DFT results

- monoclinic HfO₂, hafnium-site tungsten complexed with an oxygen vacancy, on the O site with 3 Hf neighbours at a mean 2.08 Å, net spin 2 μB at charge +2 and 1 μB at charge +1, in a metastable form at charge +2 and +1: DFT-HSE06 (remark: the host also self-traps holes; such barriers missed their lab check, and real ones can be far lower) classical capture barrier from the configuration-coordinate curves (hole capture at charge +1) 1.44 eV, Marcus capture barrier (hole capture at charge +1) 1.46 eV
- bixbyite In2O3 (Ia-3), Ga on In's site next to a vacancy of In, on the In site with 6 O neighbours at a mean 2.19 Å and the In site with 6 O neighbours at a mean 2.19 Å, net spin 0 μB at charge -1 and 1 μB at charge -2, in a metastable form at charge -1: DD-r2SCAN (remark: a lower electronic state was found; one charge is never the lowest (negative U); one vibration describes it poorly; such barriers missed their lab check, and real ones can be far lower) classical capture barrier from the configuration-coordinate curves (electron capture at charge -1) 0.78 eV
- alpha-Al₂O₃, aluminum-site gallium complexed with hydrogen at an interstitial site, net spin 1 μB at charge 0 and 0 μB at charge -1: HISS (remark: one charge is never the lowest (negative U); such barriers missed their lab check, and real ones can be far lower) classical capture barrier from the configuration-coordinate curves (electron capture at charge 0) 0.34 eV, Marcus capture barrier (electron capture at charge 0) 0.34 eV, classical capture barrier from the configuration-coordinate curves (hole capture at charge -1) 1.30 eV, Marcus capture barrier (hole capture at charge -1) 0.79 eV
- ZnSe, selenium-site phosphorus, net spin 0 μB at charge +1 and 1 μB at charge 0: DFT-r2SCAN (remark: one vibration describes it poorly; one charge would lose its carrier to a band; from an extrapolated curve; such barriers missed their lab check, and real ones can be far lower) classical capture barrier from the configuration-coordinate curves (hole capture at charge 0) 0.83 eV
- monoclinic ZrO₂ (P2₁/c), oxygen interstitial, net spin 0 μB at charge 0 and 1 μB at charge -1: DD-r2SCAN (remark: a lower electronic state was found; one charge is never the lowest (negative U); one vibration describes it poorly; the host also self-traps holes; such barriers missed their lab check, and real ones can be far lower) classical capture barrier from the configuration-coordinate curves (hole capture at charge -1) 0.01 eV
- InGaZnO₄ (P2/m), zinc-site lithium complexed with fluorine at an interstitial site, with its cations ordered, net spin 1 μB at charge -1 and 0 μB at charge -2: DFT-HSE06 (remark: the pair isn't bound at some charges; from an extrapolated curve; such barriers missed their lab check, and real ones can be far lower) classical capture barrier from the configuration-coordinate curves (hole capture at charge -2) 0.12 eV
- 4H-SiC (P6₃mc), silicon-site aluminum complexed with a carbon vacancy, on the hexagonal site of Si and the quasi-cubic site of C, net spin 0 μB at charge -1 and 1 μB at charge -2, in a metastable form at charge -1: DFT-r2SCAN (remark: the spin is unsure; a lower electronic state was found; such barriers missed their lab check, and real ones can be far lower) classical capture barrier from the configuration-coordinate curves (electron capture at charge -1) 0.11 eV, Marcus capture barrier (electron capture at charge -1) 0.10 eV, Marcus capture barrier (hole capture at charge -2) 2.04 eV
- tetragonal SrTiO₃, titanium-site molybdenum, net spin 1 μB at charge +1 and 2 μB at charge 0: DFT-HSE06 (remark: the carrier changes its orbital on the way; depends on the cell's size; may include a distortion of the host itself; from an extrapolated curve; such barriers missed their lab check, and real ones can be far lower) classical capture barrier from the configuration-coordinate curves (hole capture at charge 0) 1.01 eV
- zinc-blende GaP (F-43m), interstitial Ga, net spin 0 μB at charge +3 and 1 μB at charge +2: DFT-HSE06 (remark: such barriers missed their lab check, and real ones can be far lower) classical capture barrier from the configuration-coordinate curves (hole capture at charge +2) 0.03 eV, Marcus capture barrier (hole capture at charge +2) 0.03 eV
- rutile SnO₂, tin-site zinc, net spin 2 μB at charge 0 and 1 μB at charge -1: DFT-r2SCAN (remark: the same atoms are lower as another defect; from an extrapolated curve; such barriers missed their lab check, and real ones can be far lower) classical capture barrier from the configuration-coordinate curves (electron capture at charge 0) 1.01 eV, Marcus capture barrier (electron capture at charge 0) 1.17 eV, classical capture barrier from the configuration-coordinate curves (hole capture at charge -1) 0.02 eV, Marcus capture barrier (hole capture at charge -1) 0.02 eV
- ordered Hf₀.₅Zr₀.₅O₂ (Pc), oxygen vacancy complexed with hydrogen at an interstitial site, on the O site with 1 Hf + 2 Zr neighbours at a mean 2.11 Å, net spin 0 μB at charge +1 and 1 μB at charge 0: DFT-r2SCAN (remark: one charge is never the lowest (negative U); the host also self-traps holes; such barriers missed their lab check, and real ones can be far lower) classical capture barrier from the configuration-coordinate curves (hole capture at charge 0) 2.40 eV
- AlAs, aluminum vacancy, net spin 3 μB at charge 0 and 2 μB at charge -1: DFT-HSE06 (remark: the spin is unsure; the carrier changes its orbital on the way; from an extrapolated curve; such barriers missed their lab check, and real ones can be far lower) classical capture barrier from the configuration-coordinate curves (electron capture at charge 0) 0.93 eV, classical capture barrier from the configuration-coordinate curves (hole capture at charge -1) 0.29 eV
- Si₂N₂O (Cmc2₁), silicon-site bismuth, net spin 1 μB at charge -2 and 0 μB at charge -3, in a metastable form at charge -2: DD-r2SCAN (remark: it has rearranged away from the named sites; one charge is never the lowest (negative U); the same atoms are lower as another defect; one vibration describes it poorly; such barriers missed their lab check, and real ones can be far lower) classical capture barrier from the configuration-coordinate curves (electron capture at charge -2) 0.02 eV, Marcus capture barrier (electron capture at charge -2) 0.00 eV
- InP, indium-site rhenium, net spin 2 μB at charge +2 and 1 μB at charge +1: DD-r2SCAN (remark: from an extrapolated curve; such barriers missed their lab check, and real ones can be far lower) classical capture barrier from the configuration-coordinate curves (electron capture at charge +2) 2.35 eV
- wurtzite ZnO (P63mc), Ga on Zn's site next to a vacancy of O, net spin 1 μB at charge +2 and 0 μB at charge +1: DFT-HSE06 (remark: one charge is never the lowest (negative U); the pair isn't bound at some charges; such barriers missed their lab check, and real ones can be far lower) classical capture barrier from the configuration-coordinate curves (electron capture at charge +2) 0.13 eV, Marcus capture barrier (electron capture at charge +2) 0.09 eV, classical capture barrier from the configuration-coordinate curves (hole capture at charge +1) 0.02 eV, Marcus capture barrier (hole capture at charge +1) 0.02 eV
- rutile GeO2 (P42/mnm), Ir on Ge's site, net spin 2 μB at charge +1 and 1 μB at charge 0: DFT-HSE06 (remark: such barriers missed their lab check, and real ones can be far lower) classical capture barrier from the configuration-coordinate curves (electron capture at charge +1) 0.87 eV, Marcus capture barrier (electron capture at charge +1) 0.88 eV, classical capture barrier from the configuration-coordinate curves (hole capture at charge 0) 0.19 eV, Marcus capture barrier (hole capture at charge 0) 0.18 eV